First-principles data

substrate-free HfO2 film with a thickness of 8 cation layers, cut parallel to the (011) plane of the polar Pca21 crystal, c as the polar axis, biaxial strain of -1.5%, no adsorbates, positive and negative faces defined by the unrelaxed slab's polarization / HSE06 on r²SCAN+rVV10 geometries (remark: not checked against measurements; the film left that phase as it relaxed, and what it became depends on the search) / slab excess energy over the equally strained bulk, divided by the combined area of both faces: 1.269 J/m^2 / E − E_bulk(monoclinic P21/c, unstrained): 450.3 meV per cation / vacuum level offset ΔE_vac (positive polar face minus negative polar face): 0.00 eV
a free-standing (001) film of 6 cation layers cut from polar orthorhombic (Pca21) ZrO2, polar axis c, with 2 × (O added as a peroxide) on each face per 27 Å² cell, faces named by its polarization as cut / PBEsol on r²SCAN+rVV10 geometries (remark: not checked against measurements; the film left that phase as it relaxed, and what it became depends on the search) / surface excess energy per unit area relative to the parent crystal and gaseous O2 at 0 K, averaged over both sides: 1.556 J/m^2 / excess energy over the bulk monoclinic (P21/c) polymorph and free O2 molecules at 0 K: 484.5 meV per cation / vacuum level offset ΔE_vac (positive polar face minus negative polar face): -0.01 eV
m-Hf0.5Zr0.5O2 (001) slab in vacuum (P21/c, 4 cation layers), ordering: alternating Hf/Zr planes, in-plane lattice: relaxed, areas: as cut, adsorbates: none / r²SCAN on r²SCAN+rVV10 geometries (remark: not checked against measurements; the film left that phase as it relaxed, and what it became depends on the search) / surface excess energy per unit area relative to the parent crystal, averaged over both sides: 1.080 J/m^2 / ΔE vs. bulk monoclinic (P21/c): 448.5 meV per cation / unsigned vacuum potential jump ΔV_vac between opposite faces: 0.00 eV